Calculated properties

According to r²SCAN+rVV10, Sb16Te5Se (P2/m) has a formation energy referenced to the R-3m phases of Sb8Te3 and Sb8Se3 of -0.902 meV per atom.